Calculated properties

crystal; space group; case; theory; remark; result; experimental value
CuHf2O5; P21; -; r2SCAN; -; computed least direct gap 1.24 eV; -
SrAg2SnO4; P-1; -; r2SCAN; -; computed least direct gap 0.30 eV; -
tetragonal LiYO2; -; -; HSE06; -; computed least direct gap 5.95 eV; -
Cs2KLi2I5; C2/m; -; HSE06; -; "computed least direct gap 4.82 eV; computed band gap with spin-orbit coupling 4.52 eV"; -
ferroelastic Pb3(PO4)2; -; -; r²SCANh; -; "computed least direct gap 5.01 eV; density 7.26 g/cm³; energy above competing phases -14 meV/atom"; density = 7.38 g/cm³ (low-temperature monoclinic, single crystal, directly measured density)
ScZr3N5; C2/m; spin polarization neglected; r2SCAN; -; computed least direct gap 0.81 eV; -
Cd2BeTe3; Cc; -; r²SCAN+rVV10; -; computed least direct gap 1.87 eV; -
Lu3MgZrN5; P3m1; -; HSE06; -; computed least direct gap 2.36 eV; -
Ba3Sm4O9; R3; -; r²SCANh; 4f levels left out; "computed least direct gap 4.44 eV; computed band gap with spin-orbit coupling 4.40 eV"; -
NiGaO3; Ibca; -; r²SCAN+U; -; computed least direct gap 0.27 eV; -
AcInTeSe; I-4m2; -; optB86b-vdW; -; computed least direct gap 0.82 eV; -
PtGaSbS6; P2/c; spin polarization neglected; r²SCAN+rVV10; -; computed least direct gap 0.65 eV; -
SrLa3SbSe4; C2/c; -; r2SCAN; -; computed least direct gap 0.86 eV; -
TiMoCo2Si2; I-42d; -; HSE06; -; computed least direct gap 1.23 eV; -
V2WO8; Cm; -; HSE06; -; computed least direct gap 3.01 eV; -
Mg2Cd5FeSn4O16; C2; -; r²SCAN+U; -; computed least direct gap 0.57 eV; -
In2Al3N5; Cmc21; -; r2SCAN; -; computed least direct gap 2.45 eV; -
CaY2S4; P2/m; -; HSE06; -; computed least direct gap 2.38 eV; -
BiNiO3; P-1; -; r²SCAN+U+rVV10; -; computed least direct gap 1.03 eV; -
double perovskite Sr2MgOsO6; -; -; HSE06; -; "computed least direct gap 0.92 eV; density 6.62 g/cm³; energy above competing phases -50 meV/atom"; -
NiSbO3; R-3; -; r²SCAN+U; -; computed least direct gap 0.91 eV; -
TaNb2N5; Cmc21; -; r²SCANh; -; "computed least direct gap 2.03 eV; computed band gap with spin-orbit coupling 1.89 eV; density 7.12 g/cm³; energy above competing phases 2 meV/atom"; -
YAl2ThO5N; Pmc21; -; HSE06; -; computed least direct gap 4.81 eV; -
HfWO5; P-1; -; r²SCAN+rVV10; -; computed least direct gap 2.40 eV; -
Au2ZrTiO5; P-1; -; r²SCAN+U; -; computed least direct gap 1.65 eV; -
BaSiO3; P212121; -; HSE06; -; computed least direct gap 6.50 eV; -
FeAuTe2; I-42d; -; HSE06; -; "computed least direct gap 0.93 eV; computed band gap with spin-orbit coupling 0.76 eV"; -
Na3Li2Fe3Zr2Ti2O15; P321; -; HSE06; -; "computed least direct gap 3.21 eV; density 4.22 g/cm³; energy above competing phases 78 meV/atom"; -
Rb5K4Pt2C4I5; C2/m; -; HSE06; -; computed least direct gap 1.82 eV; -
FeAl3O6; P-6m2; -; HSE06; -; computed least direct gap 3.21 eV; -
MgGa2Te4; I-4; -; r²SCANh; -; "computed least direct gap 2.55 eV; computed band gap with spin-orbit coupling 2.08 eV; density 4.91 g/cm³; energy above competing phases -8 meV/atom"; -
ZnIrMoS4; Imm2; -; r2SCAN; -; computed least direct gap 0.70 eV; -